Calculated properties

Crystal, Case, Theory, Remark, Axial hyperfine parameter b of ⁹¹Zr (defined by A∥ = a + 2b) [MHz]
baddeleyite (ZrO₂), "C on the O site (C_O), charge +2, spin 1, on the O site with 3 Zr at a mean 2.09 Å, about C1 symmetry, nucleus: Zr with 6 O at 2.03 to 2.19 Å and 1 C at 2.40 Å, 2.4 Å from the atom with the most spin", r2SCAN on HSE06 geometries, this charge is never the stable one; the ground state is unsure; the isotropic part lacks core polarization; in a test radical the isotropic part was over 25% off the all-electron value, -5.36